{"compound": "W(110) (clean surface)", "system": "bis(tert-butylimido)bis(dimethylamido)molybdenum adsorbed on a full inhibitor layer of butanethiol (bound by BuSH → C4H9* + S* + ½ H2; 2.7 per nm²), 1.48 nm² cell", "method": "rev-vdW-DF2//r2SCAN+rVV10", "remark": "not checked against measurements; the inhibitors move aside, over an unknown barrier", "adsorption energy for molecular (undissociated) adsorption, negative if favourable [eV]": -0.74}
{"compound": "low-density amorphous InGaZnO4 (4.75 g/cm³)", "system": "In atom (bonded to 4 O at 2.01 to 2.10 Å), defect-free, quenched sample 2", "method": "r²SCAN", "remark": "such values missed their lab check, which had only other elements; a learned potential made the glass", "quadrupole coupling constant C_Q of ¹¹⁵In [MHz]": -115, "EFG asymmetry parameter η": 0.31}
{"compound": "interfacial N at coincident Ru(0001)/low-quartz SiO2(0001) (O-terminated)", "system": "one solute atom per 0.82 nm², matched at 13:4 surface cells, rotated by 13.9°, SiO2 strained by -0.9% and -0.9%", "method": "r²SCAN", "remark": "not checked against measurements; an idealized interface, with no sites tried inside the SiO2", "segregation energy at the most stable site, relative to an interstitial site in bulk Ru (negative = favorable segregation) [eV]": -1.93}
{"compound": "(110) surface of molybdenum with a 2×1 superstructure of oxygen in threefold hollows at half-monolayer coverage", "system": "surface Mo atom (bonded to 10 Mo, and to O and N of the adsorbate; 1.1 Å below the adsorbate-free surface's top heavy atom; Mo-Mo 2.63 to 3.20 Å, Mo-adsorbate O 2.02 Å, Mo-adsorbate N 2.14 Å) beside intact adsorbed NO, coverage 0.89 per nm²", "method": "r2SCAN ΔSCF on r2SCAN+rVV10 geometries", "remark": "a bond of the surface opens", "Mo 3d5/2 core-level binding energy (CLBE, Fermi-level reference, aligned to one measured peak) [eV]": 228.12, "ΔEB(Mo 3d5/2) relative to the substrate line [eV]": 0.22, "initial-state contribution to the substrate-referenced molybdenum 3d5/2 binding-energy shift [eV]": 0.28, "final-state (screening) contribution to the Mo 3d5/2 binding energy shift from the substrate line [eV]": -0.06}
{"compound": "a single Mo adatom on α-cristobalite SiO2(101) with 2.4 OSiMe3 and 2.4 OH per nm²", "system": "unreacted with the surface", "method": "PBEsol", "remark": "the same calculation in r2SCAN+rVV10 missed its lab check; an atom lies within the surface", "adatom binding energy Eb, free-atom reference (positive = bound) [eV]": 0.25}
{"compound": "vacuum-separated HfO2 (011) slab containing 8 cation layers and constructed from the monoclinic structure (space group P21/c)", "system": "with 3 NH3 taken up on each face per 37 Å² cell", "method": "one-shot HSE06 on r2SCAN+rVV10 orbitals and geometries", "remark": "not checked against measurements; sensitive to the arrangement of H; the k-mesh can miss a band edge", "bulk-based electron affinity of the surface with the higher vacuum level [eV]": -0.59, "electron affinity E_vac − EC (bulk EC, lower of the two faces' vacuum levels) [eV]": -0.71}
{"compound": "diamond cubic Si", "space_group": "Fd-3m", "system": "Se on Si's site next to Se on Si's site, net spin 0 μB at charge +2 and 1 μB at charge +1", "method": "HISS", "remark": "such values missed their lab check", "vertical optical emission energy, conduction band to defect, charge +2 before capture [eV]": 0.36, "vertical defect-to-conduction-band transition energy, initial charge +1 [eV]": 0.41, "vertical emission energy for radiative hole capture at charge state +1 [eV]": 1.01, "vertical photoionisation energy for hole release from charge state +2 [eV]": 1.06}
{"compound": "CH2C(O)CHC(CH2)O* → CH2C(O)CHC(CH)O* + H* on Ru(0001) already carrying 3.9 × 10¹⁴ O adatoms/cm²", "system": "1.02 nm² cell", "method": "rev-vdW-DF2", "remark": "not checked against measurements", "ΔEr (each adsorbed species calculated separately) [eV]": 1.05}
{"compound": "OH-terminated amorphous Al2O3 (7.2 OH nm⁻²)", "system": "reaction PCl3 → PCl2* + Cl*, 1.11 nm² cell", "method": "ωB97M-V//r2SCAN+rVV10", "remark": "not checked against measurements; one patch of a glass that a learned potential made; other bonds change too; the slab has a lower form", "reaction energy to the adsorbed products relative to the separated reactants (annealed surface) [eV]": -1.03}
{"compound": "gaseous ZnMe(PMe3)", "system": "name: methyl(trimethylphosphine)zinc", "method": "ωB97M-V//ωB97X-D3(BJ)", "remark": "not checked against measurements", "adiabatic electron affinity (anion is a weakly bound complex of fragments) [eV]": 0.76}